## Zr3SiSe [Cmcm], +2.4% biaxial strain in the (001) plane
r²SCAN results
remark: without LO-TO splitting
highest phonon wavenumber at q = 0 (without LO–TO splitting): 348 cm^-1